SCAN+rVV10 gives strontium platinum telluride (SrPtTe) (I4_1md) a density of states within about 0.2 eV of the Fermi level of 0.222 states/eV per atom.
rSCAN predicts that rhodium platinum nickel germanide (RhPtNi2Ge2) (P4mm) has a density of states within about 0.2 eV of the Fermi level of 0.418 states/eV per atom.